* Mn(SO4)(OH)·2H2O (P21/c): r²SCAN+U+rVV10 single-crystal elastic constant C44 25.9 GPa, single-crystal elastic constant C55 23.9 GPa, single-crystal elastic constant C66 41.0 GPa, single-crystal elastic constant C15 12.0 GPa, single-crystal elastic constant C25 4.1 GPa, single-crystal elastic constant C35 7.0 GPa
* spinel magnesium gallate (Fd-3m): r²SCAN single-crystal elastic constant C11 253 GPa, single-crystal elastic constant C12 153 GPa, single-crystal elastic constant C44 122 GPa; vs experiment: C11 280.18 GPa (spinel, single crystal, 295 K, resonant ultrasound spectroscopy), C12 148.02 GPa (spinel, single crystal, 295 K, resonant ultrasound spectroscopy), C44 129.87 GPa (spinel, single crystal, 295 K, resonant ultrasound spectroscopy)
* MnNi3Ga2 (P-3m1): r²SCAN (remark: elastically unstable) single-crystal elastic constant C11 282 GPa, single-crystal elastic constant C12 137 GPa, single-crystal elastic constant C13 91.7 GPa, single-crystal elastic constant C33 310 GPa, single-crystal elastic constant C44 37.8 GPa, single-crystal elastic constant C14 -54.2 GPa
* CrAs4 (C2/c): r²SCAN single-crystal elastic constant C11 134 GPa, single-crystal elastic constant C12 34.3 GPa, single-crystal elastic constant C13 14.2 GPa, single-crystal elastic constant C22 133 GPa, single-crystal elastic constant C23 11.0 GPa, single-crystal elastic constant C33 132 GPa
* CsPO2S (P-1): r²SCAN+rVV10 single-crystal elastic constant C11 29.4 GPa, single-crystal elastic constant C12 13.7 GPa, single-crystal elastic constant C13 15.8 GPa, single-crystal elastic constant C22 31.4 GPa, single-crystal elastic constant C23 11.2 GPa, single-crystal elastic constant C33 33.2 GPa
* C11H10BrN3O (P-1): r²SCAN+rVV10 single-crystal elastic constant C24 -2.0 GPa, single-crystal elastic constant C25 1.4 GPa, single-crystal elastic constant C26 -1.2 GPa, single-crystal elastic constant C34 -2.6 GPa, single-crystal elastic constant C35 5.1 GPa, single-crystal elastic constant C36 -1.9 GPa
* SrTiRhP2 (I-4m2): r²SCAN single-crystal elastic constant C11 145 GPa, single-crystal elastic constant C12 71.6 GPa, single-crystal elastic constant C13 56.5 GPa, single-crystal elastic constant C33 95.2 GPa, single-crystal elastic constant C44 24.5 GPa, single-crystal elastic constant C66 42.7 GPa
* P2Se7 (P-1): r²SCAN+rVV10 single-crystal elastic constant C44 10.8 GPa, single-crystal elastic constant C55 10.5 GPa, single-crystal elastic constant C66 11.0 GPa, single-crystal elastic constant C14 -1.8 GPa, single-crystal elastic constant C15 0.4 GPa, single-crystal elastic constant C16 3.8 GPa